With scalar-relativistic LDA, we obtain for an isolated Be⁰–Se⁰ atom pair (most stable electronic state found, E = 0 for the dissociated atoms) (remark: not checked against measurements) an interaction energy (0.35 Å apart) of 808.5 eV, an interaction energy (0.4 Å apart) of 589.3 eV, an interaction energy (0.45 Å apart) of 431.1 eV, an interaction energy (0.5 Å apart) of 316.9 eV, an interaction energy (0.6 Å apart) of 177.5 eV and an interaction energy (0.7 Å apart) of 105.5 eV. With ωB97M-V//ωB97X-D3(BJ), we obtain for the bimolecular gas-phase exchange CuI + SiH2Cl2 → CuCl + SiH2ClI (remark: not checked against measurements; the saddle lies below the separated products) an activation enthalpy at 298 K (from separated reactants, singlet path) of 23.8 kJ/mol.